{"formula": "regular silicon-silicon bond near the interface of SiO2 with (001) silicon (structural model 3)", "case": "1.6 Å into the Si from interface 1, total charge 0, reaction: Si-Si + H2 → Si-H + H-Si", "xc": "DFT-r2SCAN", "remark": "one path at one site in one model; not checked against measurements", "barrier height for the reverse reaction [eV]": 1.61}
{"formula": "near-interfacial V_O in model 2 of an amorphous SiO2/InGaZnO4 bilayer, both layers amorphous", "case": "1.3 Å into the amorphous InGaZnO4 from interface 2, total charge 0, reaction: the O vacancy + H2 → 2 H on its cations", "xc": "RPBE", "remark": "one path at one site in one model; an end point may not be fully relaxed; more than one step, with one saddle converged; not checked against measurements", "barrier height for the reverse reaction [eV]": 1.21}
{"formula": "chlorinated (0001) surface of α-Al2O3 bearing 5.1 terminal chlorine atoms and 5.1 bridging OH groups per square nanometer", "case": "etch step *AlCl + *OH + HF(g) + HF(g) → *AlCl-F + HF(g) + H2O(g) (HF turning OH into H2O, with a second HF as the proton's relay), cell area 1.37 nm²", "xc": "RPBE//r²SCAN+rVV10", "remark": "not checked against measurements; the product is barely a minimum", "E(TS) − E(adsorbed products) [eV]": 0.05}
{"formula": "an O vacancy near the interface of amorphous HfO2 on amorphous In3GaZn2O8", "case": "0.1 Å into the amorphous HfO2 from interface 1, total charge +2, reaction: H in the O vacancy + H on a nearby anion → the vacancy + H2", "xc": "HISS", "remark": "one path at one site in one model; the products have a lower arrangement; not checked against measurements", "barrier height for the reverse reaction [eV]": 0.31, "energy of reaction (final minus initial state) [eV]": 0.30}
{"formula": "bare monoclinic HfO2(-111)", "case": "ligand transfer O* + BF3 → O-BF2* + F*, which hands F to a top Hf atom (originally bonded to 6 O), 1.31 nm² cell", "xc": "RPBE//r²SCAN+rVV10", "remark": "not checked against measurements; a higher saddle may lie on the way; the saddle covers only a later part of the step; the saddle covers only part of the step", "energy barrier for the back reaction [eV]": 0.05}
{"formula": "•Si≡C3 defect near the interface of SiO2 on polar-face 4H-SiC in model 3", "case": "0.6 Å into the 4H-SiC from interface 1, the Si face, (0001), of 4H-SiC against SiO2, total charge +1, reaction: Si-H + H on an anion → bare Si + H2", "xc": "DFT-HSE06", "remark": "one path at one site in one model; this method missed its lab check", "barrier height for the reverse reaction [eV]": 0.45}
{"formula": "bare Ru(0001)", "case": "reaction Ru(dmbd)(CO)3 → C9H9O3Ru* + H* (dissociative adsorption; dmbd = 2,3-dimethylbutadiene), 1.01 nm² cell", "xc": "RPBE//r²SCAN+rVV10", "remark": "r2SCAN+rVV10 missed its lab check on barriers; a further reaction gives a lower product; a lower path may exist; other bonds change too", "activation energy for the back reaction [eV]": 1.59}
{"formula": "clean Ge(001)-(2×1) surface, ε_xx = ε_yy = −1.5%", "case": "reaction BH3(g) → BH2* + H* (dissociative adsorption) at the two atoms of one dimer (bare Ge and bare Ge), 2.48 nm² supercell", "xc": "rev-vdW-DF2//r²SCAN+rVV10", "remark": "r2SCAN+rVV10 missed its lab check on barriers; other bonds change too", "activation energy for the back reaction [eV]": 0.21}